First-principles data

- AgAlO2 (Pna21): r2SCANh magnetic moment 0.00 μ_B/atom
- intermetallic Ca4Y2Mg3Al9 (R-3m, #166): r²SCAN magnetic moment 0.00 μ_B/atom
- defect pyrochlore TlTaO3: r²SCAN magnetic moment 0.00 μ_B/atom
- Rb3K3Fe2F12 (rubidium potassium iron fluoride) (Ia-3d, #230): r2SCAN+U (remark: the magnetic order is undecided) magnetic moment 0.50 μ_B/atom
- ZnMo6S8 (zinc molybdenum sulfide) (P-1, #2): r²SCAN magnetic moment 0.00 μ_B/atom
- Sr2MnSbO6 (I4/mmm, #139): r²SCAN magnetic moment 0.00 μ_B/atom
- MgMn2(BO3)2 (P21212): r2SCAN+U magnetic moment 0.00 μ_B/atom
- AgInSe2 (R-3m): HSE06 magnetic moment 0.00 μ_B/atom
- LiCH3 (I-43m): r²SCAN magnetic moment 0.00 μ_B/atom
- Cu2MnFeS4 (copper manganese iron sulfide) (P-421m, #113): r²SCAN magnetic moment 0.12 μ_B/atom
- KNaO (potassium sodium oxide) (P-43m, #215): r²SCAN magnetic moment 0.00 μ_B/atom
- TlYI4 (thallium yttrium iodide) (P4/mmm, #123): r²SCAN magnetic moment 0.00 μ_B/atom
- LiZrTiSi2 (P42/mnm): PBE magnetic moment 0.00 μ_B/atom
- intermetallic GdPt6Tl (Fm-3m, #225): r²SCAN magnetic moment 0.88 μ_B/atom
- KScSnO4 (potassium scandium tin oxide) (Pm, #6): r²SCAN magnetic moment 0.00 μ_B/atom
- LiCaAl3N4 (lithium calcium aluminum nitride) (I41/a, #88): r2SCAN+rVV10 magnetic moment 0.00 μ_B/atom
- LiMn3Pd2Sb3 (lithium manganese palladium antimonide) (I-4m2, #119): PBE magnetic moment 1.44 μ_B/atom
- Ba2PaHfO6 (barium protactinium hafnium oxide) (Fm-3m, #225): PBE magnetic moment 0.10 μ_B/atom
- Ni3Si (Pm-3m): r²SCAN magnetic moment 0.00 μ_B/atom
- WB2C2 (P63/mmc, #194): HSE06 magnetic moment 0.00 μ_B/atom
- Rb4Pb2Hf3O7 (rubidium lead hafnium oxide) (P-1, #2): r²SCAN magnetic moment 0.00 μ_B/atom
- LuCoGeH2 (P-6m2): r2SCAN+rVV10 magnetic moment 0.00 μ_B/atom
- Ag2YBiS4 (R-3m): r²SCAN magnetic moment 0.00 μ_B/atom
- sodium monophosphide (NaP) (P21/c, #14): r²SCAN magnetic moment 0.00 μ_B/atom
- platinum monoboride (PtB) (P63/mmc, #194): r²SCAN magnetic moment 0.00 μ_B/atom
- SrCaF4 (strontium calcium fluoride) (R-3m, #166): r²SCAN magnetic moment 0.00 μ_B/atom
- ZnWMoO7 (zinc tungsten molybdenum oxide) (P21/m, #11): r²SCAN magnetic moment 0.00 μ_B/atom
- HfSiS (P4/nmm, #129): r²SCAN magnetic moment 0.00 μ_B/atom
- KAgO2 (Cmcm): PBE magnetic moment 0.00 μ_B/atom
- TiSCl (P-3m1): rev-vdW-DF2 (remark: the magnetic order is undecided) magnetic moment 0.28 μ_B/atom
- Ti6FeSb2 (titanium iron antimonide) (Fm-3m, #225): PBE magnetic moment 0.00 μ_B/atom
- LiMgNiH6 (F-43m): r²SCAN magnetic moment 0.00 μ_B/atom